DFT (PBE) run on ordered Si0.5Ge0.5 (C2/m) finished: shortest Si–X distance (X in the first shell) = 2.368 Å, d_max from Si to its first coordination shell = 2.443 Å
DFT (PBEsol) run on ordered NiGe0.5Si0.5 (P21) finished: shortest Si–X distance (X in the first shell) = 2.335 Å, d_max from Si to its first coordination shell = 2.883 Å
r2SCAN meta-GGA run on ordered Sn0.5Si0.5O2 (P2) finished: shortest Si–X distance (X in the first shell) = 1.617 Å, d_max from Si to its first coordination shell = 1.645 Å
r2SCAN meta-GGA run on W3Ge2Si4 (Cm) finished: shortest Si–X distance (X in the first shell) = 2.589 Å, d_max from Si to its first coordination shell = 2.708 Å
DFT (PBEsol) run on Si4C3Ge (Pm) finished: shortest Si–X distance (X in the first shell) = 1.855 Å, d_max from Si to its first coordination shell = 2.282 Å
DFT (PBE) run on X1-lutetium monosilicate finished: shortest Si–X distance (X in the first shell) = 1.629 Å, d_max from Si to its first coordination shell = 1.679 Å
r2SCAN meta-GGA run on Sn2Ge3Si7 (Cm) finished: shortest Si–X distance (X in the first shell) = 2.372 Å, d_max from Si to its first coordination shell = 2.532 Å
r2SCAN meta-GGA run on Sn3Ge2Si (Cm) finished: shortest Si–X distance (X in the first shell) = 2.407 Å, d_max from Si to its first coordination shell = 2.614 Å
DFT (PBE) run on Ir2PdNiSi4 (Pm) finished: shortest Si–X distance (X in the first shell) = 2.371 Å, d_max from Si to its first coordination shell = 2.829 Å
r2SCAN meta-GGA run on IrCoGeSi (P21) finished: shortest Si–X distance (X in the first shell) = 2.289 Å, d_max from Si to its first coordination shell = 3.078 Å
DFT (PBE) run on PtNi3SiGe3 (Pm) finished: shortest Si–X distance (X in the first shell) = 2.339 Å, d_max from Si to its first coordination shell = 2.825 Å
DFT (PBEsol) run on Co2Ni2GeSi3 (Pm) finished: shortest Si–X distance (X in the first shell) = 2.239 Å, d_max from Si to its first coordination shell = 2.669 Å
DFT (PBE) run on RuNi3Si4 (Pm) finished: shortest Si–X distance (X in the first shell) = 2.299 Å, d_max from Si to its first coordination shell = 2.637 Å
DFT (PBEsol) run on Ti3PtSi4 (Pm) finished: shortest Si–X distance (X in the first shell) = 2.429 Å, d_max from Si to its first coordination shell = 2.777 Å
DFT (PBE) run on PtPd5Ge2Si (Pm) finished: shortest Si–X distance (X in the first shell) = 2.484 Å, d_max from Si to its first coordination shell = 2.625 Å
DFT (PBEsol) run on Ni8Ge3Si5 (Cm) finished: shortest Si–X distance (X in the first shell) = 2.262 Å, d_max from Si to its first coordination shell = 2.741 Å
DFT (PBEsol) run on SiWO5 (I4mm) (remark: doubtful) finished: shortest Si–X distance (X in the first shell) = 1.703 Å
r2SCAN meta-GGA run on WGeSi (Cm) finished: shortest Si–X distance (X in the first shell) = 2.591 Å, d_max from Si to its first coordination shell = 2.728 Å
DFT (PBE) run on SnGeSiN4 (Pm) finished: shortest Si–X distance (X in the first shell) = 1.719 Å, d_max from Si to its first coordination shell = 1.836 Å
DFT (PBE) run on CoIr2NiSi4 (Pm) finished: shortest Si–X distance (X in the first shell) = 2.315 Å, d_max from Si to its first coordination shell = 2.756 Å
DFT (PBEsol) run on Co2PtNiSi4 (Pm) finished: shortest Si–X distance (X in the first shell) = 2.223 Å, d_max from Si to its first coordination shell = 2.698 Å
DFT (PBE) run on GeSi2O6 (C2) finished: shortest Si–X distance (X in the first shell) = 1.638 Å, d_max from Si to its first coordination shell = 1.647 Å
DFT (PBEsol) run on SnGeSi4O12 (C2) finished: shortest Si–X distance (X in the first shell) = 1.624 Å, d_max from Si to its first coordination shell = 1.634 Å
DFT (PBE) run on ordered Ge0.2Si0.8 (C2/m) finished: shortest Si–X distance (X in the first shell) = 2.366 Å, d_max from Si to its first coordination shell = 2.417 Å